{"compound": "GaMn", "space_group": "P213, no. 198", "method": "DFT-r2SCAN", "lowest zone-center optical phonon frequency (negative if imaginary) [1/cm]": 58.36}
{"compound": "B2 FeSi", "system": "ε_biax = +1% in the (111) plane", "method": "MS0", "DOS within ~0.2 eV of EF [states/eV per atom]": 0.081, "energy difference ΔE with respect to the unstrained lattice [meV atom⁻¹]": 2.147, "average in-plane stress (tensile positive) [GPa]": 3.490}
{"compound": "HfNSc2", "space_group": "Immm, no. 71", "system": "ε_biax = -2.4% in the (001) plane", "method": "DFT-r2SCAN", "longest center-to-vertex distance in the N coordination polyhedron [angstrom]": 2.233, "εzz (z normal to the (001) plane) [%]": 1.503}
{"compound": "AlGa2Ni2", "space_group": "P-3m1, no. 164", "system": "+1% biaxial (0001) strain at constant perpendicular cell length", "method": "optB86b-vdW", "DOS within ~0.2 eV of EF [states/eV per atom]": 0.281, "energy difference ΔE with respect to the unstrained lattice [meV atom⁻¹]": 2.422, "average in-plane stress (tensile positive) [GPa]": 3.052}
{"compound": "Cr2GaInO8", "space_group": "Imm2, no. 44", "system": "in the Mo2InGaO8 lattice", "method": "rVV10", "total magnetic moment per atom [Bohr magnetons per atom]": 0.2}
{"compound": "Bi2PtSr", "space_group": "Cmmm, no. 65", "method": "DFT-PBEsol", "volume [Å³/atom]": 29}
{"compound": "Pt2S6Sn", "space_group": "C2/m, no. 12", "method": "HSE06+D3(BJ)", "conduction-band effective mass [m0]": 0.53}
{"compound": "AgHfNb", "space_group": "P4/nmm, no. 129", "method": "optB88-vdW", "DOS within ~0.2 eV of EF [states/eV per atom]": 0.835}